DFT results

According to r²SCAN, Mn3Al4 in Immm has a root mean square Fermi velocity of 3.20 10⁵ m/s, a plasma frequency ω_p along a of 2.39 eV, a ħω_p,b of 3.89 eV and an ω_p,c of 3.00 eV.